PET-OMat-S (machine-learned potential) gives Co2Pt4AuPd in P4mm (remark: without LO-TO splitting) a highest zone-center phonon of 237 cm-1.
PET-MAD-S 1.6 (machine-learned potential) gives CaB2S4 in I4/m (remark: without LO-TO splitting) a highest zone-center phonon of 811 cm-1.
DFT (r2SCAN) predicts that Hf$_2$MnIr$_2$NiAl$_2$ in P$\bar{4}$m2 (remark: without LO-TO splitting) has a highest zone-center phonon of 325 cm-1.
rVV10 predicts that C$_7$H$_{10}$O$_5$ in P2$_1$ (remark: without LO-TO splitting) has a highest zone-center phonon of 3176 cm-1.